DFT results

crystal & symmetry & case & theory & result \\
\hline
BAlAsSb & Pm & - & DFT-PBEsol & density 4.739 g/cm^3; mean nearest-neighbour distance 2.271 Å; lattice parameter along the a axis 6.813 Å; lattice parameter b 3.810 Å; c 6.831 Å; angle between the a and c axes of the conventional cell 112.1 degrees \\
Al$_{2}$PAs & Cm & +1% uniaxial strain along [100], other dimensions held & MACE-MPA-0+D3(BJ) (machine-learned potential) & E$_{strain}$ 1.132 meV atom⁻¹; stress along the uniaxial loading direction (positive for tension) 1.685 GPa \\